Relaxed structures from a DFT study of the ligand transfer F* + Hacac → acac* + HF, which hands acac to a top Ga atom (originally bonded to 5 F) on amorphous GaF3

They can include metastable forms and reference structures, such as a clean host or a free molecule. Learned potentials proposed many of the starting structures, and made any amorphous part.

A slab (C5F72Ga24H8O2), relaxed in r2SCAN+rVV10 with the first 37 atoms held:
111
Lattice="11.8 0 0 0 11.8 0 0 0 25" pbc="T T F"
F 5.499 10.3 6
F 2.721 4.565 6.251
F 8.123 4.655 6.911
F 0.906 1.278 6.956
F 5.497 5.391 7.026
F 10.036 0.454 7.3
F 3.39 7.111 7.346
F 7.75 7.463 7.412
Ga 3.699 5.171 7.524
F 10.577 3.028 7.554
Ga 5.578 10.918 7.602
F 7.37 11.511 7.599
F 5.22 0.968 7.844
Ga 7.06 5.948 7.872
F 0.721 6.88 7.936
F 3.733 10.646 8.024
Ga 11.488 1.407 8.189
F 8.195 2.291 8.338
F 4.308 3.477 8.263
Ga 9.163 3.945 8.331
F 10.085 5.64 8.307
F 1.759 9.291 8.547
Ga 8.721 0.465 8.625
Ga 2.305 7.481 8.839
F 2.752 1.047 8.898
F 10.232 8.165 8.928
F 5.935 9.578 8.884
F 2.911 5.622 9.138
F 5.808 6.727 9.138
F 9.158 10.447 9.086
Ga 2.246 11.035 9.052
F 0.512 11.544 9.05
Ga 4.396 1.905 9.258
F 7.716 4.903 9.253
Ga 11.276 6.661 9.362
F 0.51 2.511 9.515
F 10.194 1.097 9.606
F 3.763 8.147 9.846
F 0.306 5.089 9.872
F 9.918 3.697 10.004
F 4.697 0.165 10.166
F 7.675 0.394 10.197
F 5.978 2.262 10.203
F 1.034 7.487 10.229
Ga 5.644 8.214 10.245
F 7.622 8.208 10.327
Ga 9.272 9.064 10.26
F 3.511 2.789 10.639
F 2.709 10.667 10.815
Ga 11.576 3.596 10.871
F 10.142 6.709 10.932
F 10.888 9.2 11.183
F 5.238 9.624 11.4
F 8.087 3.046 11.471
F 1.557 1.141 11.648
Ga 7.067 1.456 11.606
F 5.987 4.667 11.557
F 1.448 3.822 11.717
F 3.078 5.961 11.782
F 5.486 7.142 11.792
F 8.722 10.059 11.767
Ga 4.318 11.222 11.836
F 11.05 2.15 11.896
Ga 2.708 2.574 12.323
F 10.832 4.581 12.279
F 11.189 11.397 12.282
F 6.067 11.79 12.279
F 3.838 1.085 12.635
F 8.446 5.546 12.633
F 0.319 6.791 12.642
F 8.507 0.858 12.706
Ga 4.798 5.529 12.659
F 6.214 2.497 12.922
Ga 7.404 4.041 12.925
Ga 10.263 6.261 12.893
Ga 10.267 9.873 12.926
Ga 0.255 1.07 13.05
F 3.834 3.857 13.057
F 9.657 8.1 13.148
F 2.286 8.27 13.206
Ga 2.043 6.417 13.271
F 3.54 10.412 13.306
F 1.526 2.315 13.778
F 0.068 9.393 13.849
F 6.175 5.047 13.935
F 3.908 6.442 13.992
F 1.337 11.613 14.024
Ga 1.877 9.848 14.115
H 7.055 9.948 14.058
F 8.381 3.025 14.179
F 10.746 1.372 14.293
F 9.485 10.843 14.268
F 1.574 5.21 14.413
Ga 8.839 1.056 14.564
F 10.289 5.976 14.609
O 6.95 0.692 14.886
C 6.753 10.104 15.097
H 5.908 1.997 15.226
C 6.236 11.489 15.257
H 6.006 9.365 15.38
O 5.041 2.263 15.62
H 7.648 9.97 15.709
F 2.337 9.576 15.759
C 4.96 11.707 15.795
C 4.416 1.17 15.977
H 2.509 2.092 16.001
H 4.369 10.854 16.094
F 9.143 1.102 16.279
C 3.095 1.395 16.602
H 2.554 0.463 16.74
H 3.245 1.871 17.576

A slab (C5F72Ga24H8O2), relaxed in r2SCAN+rVV10 with the first 37 atoms held:
111
Lattice="11.8 0 0 0 11.8 0 0 0 25" pbc="T T F"
F 5.499 10.3 6
F 2.721 4.565 6.251
F 8.123 4.655 6.911
F 0.906 1.278 6.956
F 5.497 5.391 7.026
F 10.036 0.454 7.3
F 3.39 7.111 7.346
F 7.75 7.463 7.412
Ga 3.699 5.171 7.524
F 10.577 3.028 7.554
Ga 5.578 10.918 7.602
F 7.37 11.511 7.599
F 5.22 0.968 7.844
Ga 7.06 5.948 7.872
F 0.721 6.88 7.936
F 3.733 10.646 8.024
Ga 11.488 1.407 8.189
F 8.195 2.291 8.338
F 4.308 3.477 8.263
Ga 9.163 3.945 8.331
F 10.085 5.64 8.307
F 1.759 9.291 8.547
Ga 8.721 0.465 8.625
Ga 2.305 7.481 8.839
F 2.752 1.047 8.898
F 10.232 8.165 8.928
F 5.935 9.578 8.884
F 2.911 5.622 9.138
F 5.808 6.727 9.138
F 9.158 10.447 9.086
Ga 2.246 11.035 9.052
F 0.512 11.544 9.05
Ga 4.396 1.905 9.258
F 7.716 4.903 9.253
Ga 11.276 6.661 9.362
F 0.51 2.511 9.515
F 10.194 1.097 9.606
F 3.763 8.147 9.846
F 0.306 5.089 9.873
F 9.918 3.697 10.004
F 4.697 0.165 10.166
F 7.675 0.394 10.197
F 5.978 2.262 10.202
F 1.034 7.487 10.23
Ga 5.644 8.213 10.245
F 7.622 8.207 10.327
Ga 9.272 9.064 10.26
F 3.511 2.789 10.639
F 2.709 10.667 10.815
Ga 11.576 3.596 10.871
F 10.142 6.709 10.932
F 10.886 9.2 11.185
F 5.239 9.623 11.401
F 8.087 3.045 11.469
F 1.557 1.14 11.648
Ga 7.068 1.456 11.606
F 5.984 4.667 11.555
F 1.447 3.822 11.718
F 3.076 5.96 11.782
F 5.484 7.141 11.792
F 8.72 10.057 11.768
Ga 4.319 11.222 11.836
F 11.051 2.15 11.896
Ga 2.707 2.573 12.322
F 10.832 4.58 12.279
F 11.185 11.397 12.284
F 6.067 11.79 12.279
F 3.839 1.086 12.633
F 8.444 5.547 12.627
F 0.318 6.791 12.644
F 8.506 0.859 12.706
Ga 4.797 5.527 12.66
F 6.214 2.499 12.919
Ga 7.404 4.042 12.921
Ga 10.261 6.26 12.893
Ga 10.264 9.872 12.928
Ga 0.255 1.069 13.05
F 3.833 3.855 13.059
F 9.655 8.099 13.149
F 2.287 8.271 13.203
Ga 2.042 6.418 13.272
F 3.541 10.413 13.308
F 1.526 2.314 13.778
F 0.067 9.392 13.849
F 6.175 5.046 13.933
F 3.907 6.44 13.992
H 7.02 9.977 14.044
F 1.336 11.612 14.024
Ga 1.876 9.847 14.114
F 8.384 3.029 14.177
F 10.745 1.373 14.292
F 9.481 10.841 14.27
F 1.571 5.213 14.416
Ga 8.838 1.065 14.565
F 10.281 5.971 14.608
O 6.949 0.715 14.89
C 6.724 10.129 15.086
H 5.93 2.028 15.242
C 6.223 11.518 15.256
H 5.971 9.397 15.367
O 5.065 2.307 15.633
H 7.622 9.982 15.692
F 2.34 9.574 15.757
C 4.949 11.751 15.792
C 4.423 1.22 15.981
H 2.539 2.188 16.019
H 4.346 10.903 16.086
F 9.148 1.106 16.279
C 3.104 1.462 16.605
H 2.54 0.539 16.716
H 3.259 1.906 17.592

A slab (C5F72Ga24H8O2), relaxed in r2SCAN+rVV10 with the first 37 atoms held:
111
Lattice="11.8 0 0 0 11.8 0 0 0 25" pbc="T T F"
F 5.499 10.3 6
F 2.721 4.565 6.251
F 8.123 4.655 6.911
F 0.906 1.278 6.956
F 5.497 5.391 7.026
F 10.036 0.454 7.3
F 3.39 7.111 7.346
F 7.75 7.463 7.412
Ga 3.699 5.171 7.524
F 10.577 3.028 7.554
Ga 5.578 10.918 7.602
F 7.37 11.511 7.599
F 5.22 0.968 7.844
Ga 7.06 5.948 7.872
F 0.721 6.88 7.936
F 3.733 10.646 8.024
Ga 11.488 1.407 8.189
F 8.195 2.291 8.338
F 4.308 3.477 8.263
Ga 9.163 3.945 8.331
F 10.085 5.64 8.307
F 1.759 9.291 8.547
Ga 8.721 0.465 8.625
Ga 2.305 7.481 8.839
F 2.752 1.047 8.898
F 10.232 8.165 8.928
F 5.935 9.578 8.884
F 2.911 5.622 9.138
F 5.808 6.727 9.138
F 9.158 10.447 9.086
Ga 2.246 11.035 9.052
F 0.512 11.544 9.05
Ga 4.396 1.905 9.258
F 7.716 4.903 9.253
Ga 11.276 6.661 9.362
F 0.51 2.511 9.515
F 10.194 1.097 9.606
F 3.758 8.143 9.845
F 0.305 5.095 9.896
F 9.921 3.705 10.008
F 4.688 0.157 10.165
F 7.668 0.391 10.184
F 5.967 2.25 10.211
F 1.03 7.487 10.231
Ga 5.639 8.218 10.241
F 7.617 8.196 10.319
Ga 9.257 9.065 10.255
F 3.495 2.795 10.636
F 2.711 10.664 10.817
Ga 11.573 3.589 10.873
F 10.112 6.674 10.914
F 10.858 9.151 11.204
F 8.058 3.067 11.434
F 5.223 9.613 11.403
F 5.96 4.666 11.531
F 1.557 1.125 11.633
Ga 7.082 1.437 11.625
F 1.434 3.813 11.736
F 3.062 5.942 11.73
F 5.47 7.135 11.781
F 8.706 10.036 11.773
F 11.05 2.143 11.892
Ga 4.339 11.224 11.85
Ga 2.705 2.56 12.323
F 10.823 4.568 12.306
F 11.181 11.365 12.254
F 6.08 11.78 12.272
F 8.578 0.893 12.644
F 3.839 1.09 12.624
Ga 4.773 5.533 12.635
F 0.277 6.801 12.616
F 8.438 5.558 12.674
F 6.216 2.496 12.919
Ga 7.357 4.039 12.886
Ga 10.237 6.258 12.853
Ga 10.231 9.858 12.939
Ga 0.252 1.029 13.013
F 2.271 8.308 13.015
F 3.807 3.87 13.064
Ga 2.03 6.468 13.188
F 9.641 8.048 13.174
F 3.535 10.438 13.331
F 1.503 2.287 13.771
F 0.052 9.352 13.81
F 6.145 5.071 13.905
F 3.857 6.47 13.946
F 1.297 11.578 14.031
F 8.431 3.103 14.11
Ga 1.872 9.821 14.055
F 10.732 1.331 14.259
F 9.508 10.802 14.301
F 1.524 5.295 14.367
Ga 8.805 1.153 14.542
F 10.364 5.94 14.61
F 7.159 0.646 14.838
H 10.463 4.626 15.473
F 2.203 9.335 15.679
O 10.35 3.73 15.891
O 9.299 1.277 16.338
H 1.141 4.587 16.293
H 10.742 10.871 16.672
C 11.25 3.42 16.774
C 10.368 1.113 17.019
C 0.465 4.439 17.139
C 11.264 2.145 17.324
H 11.779 5.4 17.321
C 10.62 11.534 17.533
H 0.269 1.921 18.008
H 1.037 4.141 18.013
H 9.736 11.182 18.068
H 11.499 11.469 18.169

A slab (C5F71Ga24H7O2), relaxed in r2SCAN+rVV10 with the first 37 atoms held:
109
Lattice="11.8 0 0 0 11.8 0 0 0 25" pbc="T T F"
F 5.499 10.3 6
F 2.721 4.565 6.251
F 8.123 4.655 6.911
F 0.906 1.278 6.956
F 5.497 5.391 7.026
F 10.036 0.454 7.3
F 3.39 7.111 7.346
F 7.75 7.463 7.412
Ga 3.699 5.171 7.524
F 10.577 3.028 7.554
Ga 5.578 10.918 7.602
F 7.37 11.511 7.599
F 5.22 0.968 7.844
Ga 7.06 5.948 7.872
F 0.721 6.88 7.936
F 3.733 10.646 8.024
Ga 11.488 1.407 8.189
F 8.195 2.291 8.338
F 4.308 3.477 8.263
Ga 9.163 3.945 8.331
F 10.085 5.64 8.307
F 1.759 9.291 8.547
Ga 8.721 0.465 8.625
Ga 2.305 7.481 8.839
F 2.752 1.047 8.898
F 10.232 8.165 8.928
F 5.935 9.578 8.884
F 2.911 5.622 9.138
F 5.808 6.727 9.138
F 9.158 10.447 9.086
Ga 2.246 11.035 9.052
F 0.512 11.544 9.05
Ga 4.396 1.905 9.258
F 7.716 4.903 9.253
Ga 11.276 6.661 9.362
F 0.51 2.511 9.515
F 10.194 1.097 9.606
F 3.743 8.182 9.825
F 9.899 3.643 9.991
F 0.247 5.079 9.962
F 4.691 0.147 10.158
F 1.012 7.47 10.239
Ga 5.616 8.221 10.237
Ga 9.221 9.041 10.221
F 7.756 0.512 10.274
F 5.928 2.255 10.326
F 7.584 8.181 10.276
F 3.423 2.742 10.65
F 10.04 6.674 10.794
F 2.722 10.656 10.804
Ga 11.518 3.512 10.894
F 10.811 9.005 11.241
F 5.629 4.656 11.437
F 5.345 9.663 11.385
F 8.064 3.21 11.474
F 1.456 1.083 11.62
F 2.764 5.885 11.733
F 5.238 7.149 11.744
Ga 7.153 1.548 11.77
F 1.323 3.757 11.809
F 7.982 5.926 11.773
F 8.68 9.952 11.756
Ga 4.365 11.216 11.852
F 10.985 2.106 11.991
F 10.623 4.531 12.232
F 11.099 11.253 12.249
F 6.052 0.131 12.311
Ga 2.614 2.484 12.337
Ga 7.209 4.435 12.628
Ga 4.483 5.566 12.59
Ga 9.759 6.121 12.594
F 3.759 1.025 12.652
F 11.681 6.682 12.798
F 1.988 8.211 12.805
F 8.54 0.987 12.877
Ga 10.206 9.7 12.926
Ga 0.18 0.91 13.052
F 6.452 2.755 13.122
F 3.685 3.834 13.073
Ga 1.709 6.394 13.209
F 9.464 7.849 13.226
F 3.57 10.248 13.234
F 5.998 5.361 13.735
F 1.445 2.167 13.793
F 8.72 5.002 13.768
F 3.559 6.469 13.919
F 11.757 9.278 13.88
F 1.38 11.428 13.878
Ga 1.863 9.678 13.951
F 9.293 10.51 14.24
F 10.796 0.913 14.419
F 1.271 5.24 14.427
Ga 8.764 0.579 14.848
F 7.055 0.166 14.918
O 8.811 2.426 15.315
F 2.238 9.036 15.507
H 10.273 4.692 15.815
H 8.565 4.813 16.224
C 9.395 2.855 16.378
C 9.503 4.34 16.508
O 9.409 11.719 16.507
C 9.906 0.662 17.42
C 9.933 2.056 17.388
H 9.786 4.635 17.516
H 10.39 2.563 18.224
H 11.346 11.142 18.234
C 10.487 11.721 18.581
H 9.752 11.006 18.953
H 10.801 0.585 19.383
